Compound; Space group; System; Functional; VBM depth below vacuum [eV]
AlGaN2; P3m1; (11-20) surface, slab thickness = 9.5 Å; DFT (PBE); 5.80
Zn3O2S; Imm2; (100) surface, 5.2 Å film; PBE+D3(BJ); 5.96